DFT results

At the r2SCAN+rVV10//rev-vdW-DF2 level, the Rh(CH2CHCH2)(CH2CHCH)* fragmentation step giving Rh(CH2CHCH2)* + CH2CHCH* on an Rh(100) slab (remark: the same calculation in rev-vdW-DF2 missed its lab check) shows an activation energy from the adsorbed reactant of 0.24 eV.